First-principles data

- a-InGaZnO4 obtained at a quenching rate of 270 K ps⁻¹, O atom (bonded to 2 In and 1 Ga; 3.30 Å from the defect) at an O vacancy (charge 0; the missing O was bonded to 1 In, 2 Ga and 1 Zn; nearest metals Ga at 1.5 Å, Zn at 1.7 Å, Ga at 2.4 Å, In at 2.5 Å and In at 3.5 Å): LAK on r²SCAN geometries (remark: such values missed their lab check; a learned potential made the glass) quadrupole coupling C_Q of ¹⁷O 4.84 MHz